Computed values

formula; symmetry; theory; mean Bader basin volume (Tl) [Å³]; mean Bader basin volume (Np) [Å³]; mean Bader basin volume (Cl) [Å³]
triclinic Tl₅Np₂Cl₁₂; No. 1; r²SCAN+U; 34.0; 20.0; 34.5